{"formula": "anatase TiO₂ (110) (bulk I41/amd, free-standing slab, 4 cation layers)", "case": "pristine surface", "xc": "PBEsol on r2SCAN+rVV10 geometries", "remark": "not checked against measurements; these methods wrongly put other TiO2 phases below rutile", "energy relative to the bulk rutile (P42/mnm) phase [meV per cation]": 764.2, "energy of the crystal that it was cut from relative to the bulk rutile (P42/mnm) phase [meV per cation]": -63.4}